Calculated properties

Calculations on Pt4CuInBi3 [P-6m2] with r²SCAN yield a net spin moment of 0.00 μ_B/atom.

With r²SCAN, we obtain for Fe4Ge4Ho3 [Immm] a V/N of 17.4 Å^3/atom.

With HSE06, we obtain for BeMgMo3O8 [P3m1] a computed bandgap energy of 3.15 eV.

Calculations on CsKI2 [R-3m] with r2SCAN+rVV10 yield a net spin moment of 0.00 μ_B/atom.

Calculations on IInPbSe [Pmn21] with r2SCAN+rVV10 yield a computed bandgap energy of 1.28 eV.

Calculations on pyrochlore La2O7Sn2 (wavelength: 213, thickness: 1200, diameter: 40, bias: 3, gap: HSE06, bands: semilocal) with AMSET (on r2SCAN's bands) yield an electron mobility in the photodiode of 83.6 cm²/Vs and a μp in the photodiode of 7.5 cm²/Vs.

With r2SCAN+rVV10, we obtain for In4P2Te3 [Imm2] a heat of formation of -0.37 eV/atom.

With the Boltzmann equation for a metal (on r2SCAN's electron-phonon coupling, with PBEsol's spin-orbit correction), we obtain for Zr2CI2 [R-3m] an electron mean free path λ (300 K) of 23.1 nm, an intrinsic (phonon-limited) resistivity ρe-ph at T = 300 K (r²SCAN plus SOC correction, if any) of 48.78 uOhm cm, an electrical resistivity of a square nanowire 8 nm wide at 300 K (r2SCAN, with any SOC correction) of 71.2 uOhm cm, a Drude momentum relaxation time of electrons at 300 K in r2SCAN, with any spin-orbit coupling correction included of 35.4 fs, a ρ_max/ρ_min over directions (r2SCAN, SOC-corrected where applicable) of 40.10 and a phonon-limited resistivity at 300 K along the most conductive direction (r2SCAN, with any spin-orbit correction) of 32.92 uOhm cm.

With HSE06+D3, we obtain for In2GaAsSe3 [P3m1] a computed direct gap Eg^dir of 1.40 eV, a computed electronic band gap Eg with SOC included of 1.24 eV, a theoretical density of 5.79 g cm⁻³ and an E_compound − E_competing phases of 1 meV/atom.

Calculations on NO15W6 [Pm] with GGA-PBEsol yield a modulus of rigidity of 99 GPa and a Young's modulus (Y) of 260 GPa.

Calculations on AsPt6S11 [P2/m] with r²SCAN yield a modulus of rigidity of 16 GPa and a Young's modulus (Y) of 42 GPa.

With r2SCAN+rVV10, we obtain for AsSn2 [P-3m1] a bulk modulus B of 59 GPa.

With GGA-PBEsol, we obtain for Na2(CO2)(C2O4) [C2/c] a heat of formation of -1.49 eV/atom.

Calculations on B4Y [P4/mbm] with r2SCAN, from the optical spectrum yield a conduction-electron plasma energy of 3.37 eV.

Calculations on F2MoO2(10-14) surface [R32] with r²SCAN yield a surface energy σ of 0.12 J m⁻².

With r2SCAN+rVV10, we obtain for CaIn2Te3 [P-3m1] a net spin moment of 0.00 μ_B/atom.